crystal  space group  case  theory  remark  result
wurtzite aluminum nitride  #186  O incorporated on the N sublattice (O_N), spin-polarized, total moment 0 μB at charge state +1 and 1 μB at charge state 0  HSE06  one charge is never the lowest (negative U)  donor level (1+/0) above Ev 5.31 eV; donor level (1+/0) below Ec 0.28 eV
monoclinic hafnium oxide  #14  La–H complex (La_Hf–H_i), charge 0, atom: Hf with 7 O at 2.05 to 2.18 Å, 2.7 Å from the defect  PBEsol ΔSCF on r2SCAN geometries  such values missed their lab check, which had only other elements; the frozen core may make Hf's shifts 10 to 20% too large  Hf 4f core-level shift (CLS) referenced to the ideal bulk crystal 0.18 eV
pre-reaction complex of the gas-phase protolysis AlH(CH3)(OH) + H2O → AlH(OH)2 + CH4  -  S = 0  PW6B95-D3(BJ)//ωB97X-D3(BJ)  not checked against measurements  enthalpy minus the summed enthalpies of the isolated reactants, all at 298 K -73.3 kJ/mol
O_i near the a-ZrO2/a-Al2O3 interface  -  depth 4.4 Å in amorphous ZrO2 measured from interface 2, bonds to 2 O and 1 Zr in the +2 charge state and to 3 Zr in the -2 state  TASK  one site in one model; the glass itself may hold the carrier; the same calculation in HSE06 missed its lab check  defect level (+1/0) above EV of a-ZrO2 0.43 eV
amorphous indium-gallium oxide (1:2 In:Ga)  -  In atom (bonded to 6 O; 3.94 Å from the defect) at an O vacancy with one H 3.6 Å away (charge -1; as H on metal; the missing O was bonded to 1 In and 2 Ga; the metals nearest to the vacant site are In at 1.5 Å, Ga at 1.7 Å, In at 2.5 Å, Ga at 3.0 Å and Ga at 3.3 Å)  r²SCAN  not checked against measurements; a learned potential made the glass; metals trap two of the electrons, and in HSE06 such forms are almost never as stable as charge +1; without the cell's charged background, about 0.2 eV higher per unit of positive charge; with the core hole its sign may differ  In 1s XPS binding energy shift (initial-state approximation) referenced to the mean of all In sites in the defect-free film -0.13 eV; initial-state ΔBE(In 1s) vs. the same atom without the defect -0.06 eV
zincblende cadmium telluride  #216  Pd incorporated on the Cd sublattice (Pd_Cd), spin-polarized, total moment 3 μB at charge state +1 and 2 μB at charge state 0  r²SCAN  such barriers missed their lab check, and real ones can be far lower  Marcus electron-capture barrier, q = +1 1.27 eV; classical hole-capture energy barrier from the crossing of the configuration-coordinate curves, initial charge 0 0.00 eV; activation barrier for capture of a hole at charge 0, Marcus model 0.00 eV
initially bare Ir(100), after adsorbing 3.4 Br per nm²  -  removal of one surface atom as Ir(g), 1.18 nm² cell  rev-vdW-DF2//r2SCAN+rVV10  not checked against measurements; an upper bound  energy required for removal at the least strongly held site found, any ligands being taken from the surface 7.90 eV
gas-phase abstraction reaction of Cl atoms with CoH(PF3)4 to give Co(PF3)4 and HCl  -  -  ωB97X-D3(BJ)  -  length of the reacting Co–H bond in the first reactant 1.48 Å; Mayer bond order of the reacting Co-H bond in the first reactant 0.64; Hirshfeld stockholder charge of the first reactant's cobalt atom -0.29 e
a free-standing (111) film of 6 cation layers cut from monoclinic (P21/c) HfO2  -  bare, doped with 2 Y for Hf and 1 O vacancy per 49 Å² cell, dopants in the outermost cation layer  r2SCAN on r2SCAN+rVV10 geometries  the same calculation in r2SCAN+rVV10 missed its lab check  segregation energy relative to the middle of the film (negative = favorable) -1.045 eV per Y
amorphous indium-zinc oxide (1:5 In:Zn)  -  O atom (bonded to 2 In and 2 Zn; 2.84 Å from the defect) at interstitial H (charge -1; as H on metal; nearest metals Zn at 1.7 Å, Zn at 1.7 Å, Zn at 2.6 Å, In at 2.6 Å and In at 3.3 Å)  LAK on r2SCAN geometries  such values missed their lab check; a learned potential made the glass; usually not the lowest form at this charge  ¹⁷O C_Q -2.21 MHz
pristine W(110) after an uptake of 21.2 H atoms nm⁻²  -  recoil ejection of WH from the surface, whole WH group kicked away from the surface along its normal, ligands shared with neighbours included, 10 W-W, 3 W-H and 1 H-W surface bonds, W 1.21 Å below the topmost atom, 0.85 nm² slab cell at 0 K, single trajectory, 10.95 eV recoil, fragment = kicked atoms and clinging ligands, less whatever has broken away  r2SCAN molecular dynamics  -  sphere-projected magnetic moment of the leaving fragment at 16.19 fs 0.00 μ_B; sphere-projected magnetic moment of the leaving fragment at 33.79 fs 1.34 μ_B; sphere-projected magnetic moment of the leaving fragment at 51.39 fs 2.57 μ_B; sphere-projected magnetic moment of the leaving fragment at 73.39 fs 3.03 μ_B; sphere-projected magnetic moment of the leaving fragment at 97.59 fs 3.05 μ_B; sphere-projected magnetic moment of the leaving fragment at 134.99 fs 2.47 μ_B
V_O defect in the vicinity of the interface between Al2O3 and the As-terminated (001) surface of GaAs  -  2.5 Å from the upper As-terminated (001) face of GaAs, interface 1, into amorphous Al2O3, 3 Al bonded  HISS  one site in one model; one charge is only metastable; a lower structure may be missing; the same calculation in HSE06 missed its lab check  ε(+2/+1) − E_VBM, GaAs -0.21 eV; ε(+2/0) − E_VBM, GaAs -0.39 eV
ruthenium (Ru)  #194  ordered alloy with Te substituting for 1 of 16 Ru atoms, P-6m2 Ru15Te cell, zero net charge, [0001] tensile loading, transverse and shear stresses relaxed  r²SCAN  run without spin, though a magnetic state lies lower at the highest stress  ε_trans (⊥ load, ⊥ [2-1-10]) at ε_axial = +1% -0.2 %; ε_trans (⊥ load, ⊥ [2-1-10]) at ε_axial = +2.5% -0.6 %; ε_trans (⊥ load, ⊥ [2-1-10]) at ε_axial = +5% -1.0 %; ε_trans (⊥ load, ⊥ [2-1-10]) at ε_axial = +7.5% -1.5 %; ε_trans (⊥ load, ⊥ [2-1-10]) at ε_axial = +8.8% -1.6 %; ε_trans (⊥ load, ⊥ [2-1-10]) at ε_axial = +10% -1.8 %
rutile GeO2  P42/mnm  As on Ge's site, charge 0, spin 1/2, about D2h symmetry, nucleus: As with 6 O at 1.93 to 1.96 Å, part of the defect and with the most spin  DD-PBE0 on HSE06 geometries  this charge is never the stable one  Voronoi atomic spin population ρ 0.284 electrons
antiparallel bilayer GeI2 with AbC AcB stacking  -  site order: bottom to top, uppercase = anion  r2SCAN+rVV10  not checked against measurements  calculated energy gap 2.32 eV
amorphous Ga-Zn oxide (Ga:Zn = 5:1)  -  O atom (bonded to 2 Ga and 1 Zn; 3.82 Å from the defect) at interstitial H (charge -1; as a hydroxyl; nearest metals Ga at 2.3 Å, Ga at 2.5 Å, Ga at 2.6 Å, Zn at 2.7 Å and Ga at 2.9 Å)  r²SCAN  such values missed their lab check; a learned potential made the glass; metals trap two of the electrons  ¹⁷O C_Q 4.93 MHz; EFG asymmetry parameter η 0.58
Sn segregated to the coincidence interface between Cu(001) and TiN(001)  -  lowest-energy site, one solute atom per 0.83 nm², 13:9 surface unit cell match, twist angle 33.7°, TiN strain 1.5% and 1.5%  r²SCAN  an idealized interface, with no sites tried inside the TiN  d_min(Sn-Cu) at the Sn solute 2.58 Å; Bader charge of solute Sn 0.34 e; Voronoi cell volume of the Sn solute 14.7 Å3
reaction AlH3(N(CH3)3)* → AlH3* + N(CH3)3* on Al/Ni-terminated NiAl(110) precovered with 3.7 (Cp) per nm²  -  A = 1.64 nm²  optB88-vdW//rev-vdW-DF2  the same calculation in rev-vdW-DF2 missed its lab check on clean surfaces' barriers; the layer rearranges into a higher form than its reference, and a lower one may exist; only an estimate, as no saddle converged  activation barrier relative to the adsorbed reactant 0.84 eV
hydrolytic Ge–O scission in aqueous acid (H3O⁺) of the GeF3-OSiH3 cluster representing the oxide of SiGe  -  3 extra explicit H2O, [etchant] = 1 M, associative alternative to the lowest pathway found  ωB97M-V/C-PCM//B3LYP-D4  this method missed its lab check; rough, as a constrained structure stands in for a saddle; the vibrations don't confirm a saddle  overall free-energy barrier ΔG‡ (25 °C, largest climb from the reactants or any earlier minimum) 61.8 kJ/mol
isolated Ag adatom at the A-type step (square microfacet) of Os(0001)  -  -  transition-state theory on RPBE with r2SCAN+rVV10's prefactor  the same calculation in r2SCAN+rVV10 missed its lab check on barriers  hop frequency per pathway on the terrace at 25 °C 4.6e+10 s⁻¹
the reaction SiH3CH3* → CH3* + SiH3* on Ru/Si-terminated CsCl-type RuSi(110) precovered with 7.2 Cl per nm²  -  0.97 nm² cell  r2SCAN+rVV10//rev-vdW-DF2  not checked against measurements; the layer rearranges into a higher form than its reference, and a lower one may exist; the surface itself rearranges  reaction energy at infinite separation of the adsorbed species 0.62 eV
the aqueous cleavage of the In-O bond of In(OH)2(H2O)-OSi(OH)3 (a cluster model of a silicate of In) by HF  -  3 further explicit waters, etchant at 1 mol/L, a path on which the metal first binds the new group  PBE0-D3(BJ)/SMD//B3LYP-D4  this method missed its lab check; includes the metal's uptake of water; the metal may hold too few waters; forms with a further bridge, which can be much lower, were left out  free energy of the pre-reaction complex with respect to the isolated reactants at 25 °C -45.1 kJ/mol; Gibbs free energy of the first transition state (In-F bond formation) relative to the separated reactants at 25 °C -9.6 kJ/mol
HZO (HfZrO4)  #7  Al–Al complex (Al_Hf–Al_Hf), polar orthorhombic phase, Hf and Zr in alternate (001) planes, charge -1, spin 1/2, about C1 symmetry, nucleus: Zr with 7 O at 2.05 to 2.35 Å, 3.52 Å from the atom with the most spin  HSE06  this charge is never the stable one; the isotropic part lacks core polarization  axial hyperfine parameter b of ⁹¹Zr (defined by A∥ = a + 2b) -0.33 MHz
ZrSi2  Cmcm  Co migration by the vacancy mechanism, on Zr's site, paired with a vacancy of Zr, axes c < a < b  optB86b-vdW on r2SCAN geometries  the same calculation in r2SCAN missed its lab check  diffusion activation energy at constant vacancy concentration 2.93 eV
bare rutile SnO2(110)  -  ordered monolayer of the thiol C6HF5S (R-SH → RS* + H*, R = pentafluorophenyl, H* on a surface anion), Γ = 2.33 molecules nm⁻², 1/cell  optB88-vdW on rev-vdW-DF2 geometries  not checked against measurements; sensitive to the slab's thickness  SAM formation energy per molecule vs the unfunctionalized surface and gas-phase precursor (negative if exothermic) -2.42 eV
H-terminated Si(001)-(2×1) with rebonded SB steps  -  reaction SiH3(g) + H* → SiH4(g) (abstraction by a radical) at a surface Si atom that is rebonded to a step, surface supercell of 4.73 nm²  RPBE//r2SCAN+rVV10  not checked against measurements; the surface has already gained unpaired spins  precursor-state adsorption energy before reaction (negative = bound) -0.07 eV
clean monoclinic WO3(001)  -  ordered monolayer of the phosphonic acid C6H2F5O3P (R-PO(OH)2 → RPO3H* + H*, R = pentafluorophenyl, H* on a surface anion), Γ = 1.84 molecules nm⁻², 1/cell  rev-vdW-DF2  this kind of calculation missed its lab check; such changes were mostly too negative; protons moved, so the layer isn't quite the equation's product  surface-dipole contribution to the work function change on coating (vacuum-level step, no band bending) -0.76 eV
gaseous PtF4I2  -  -  ωB97M-V//ωB97X-D3(BJ)  the singlet is spin-contaminated, so the true gap may be twice this; strong spin-orbit coupling is left out  energy of the singlet state with respect to the triplet state 16.3 kJ/mol
bare Ta(110) surface  -  C atom (in C5MoO5; bonded to O and Mo, and to 3 Ta of the surface; one of 3 alike) of the adsorbed product of the step Mo(CO)6 → Mo(CO)5* + CO*, surface coverage 0.81 nm⁻²  PBEsol ΔSCF on r2SCAN+rVV10 geometries  not checked against measurements; the product may have lower forms  C 1s core-level shift (work function of the adsorbate-free surface added) with respect to C bound to O and Mo in gaseous molybdenum hexacarbonyl -3.87 eV
4H-silicon carbide  -  P–vacancy complex (P_Si–Vac_C), kk configuration on the C and Si sublattices, M = 0 μ_B (q = +1) and 1 μ_B (q = 0), metastable structure at q = +1  DD-r2SCAN  such values missed their lab check  FWHM at 0 K of the luminescence from hole capture by a centre of charge 0 0.37 eV
β-Si3N4(0001) termination carrying 6.0 NH2 + 6.0 NH per nm²  -  V atom (in C6H14O3V; bonded to 3 O, and to N of the surface) of the adsorbed product of the step N-H* + VO(OiPr)3 → N-VO(OiPr)2* + iPrOH, surface coverage 0.67 nm⁻²  r2SCAN+rVV10  the product may have lower forms  shortest V–O bond length 1.58 Å; largest bonded V–O distance 1.78 Å; V–N bond length to the surface 1.83 Å; height above the topmost non-hydrogen atom of the adsorbate-free surface 1.7 Å
isolated Nb atom adsorbed at the B-type ledge of Pt(111) (triangular microfacet geometry)  -  -  transition-state theory on RPBE with PBEsol's prefactor  the same calculation in r2SCAN+rVV10 missed its lab check on barriers; the adatom is metastable, as it's lower once it enters or rearranges the surface; the program warned about an electronic state; the prefactor is assumed, and may be tenfold off  step-edge exchange rate per path for adatom descent at 25 °C 9.9e+10 s⁻¹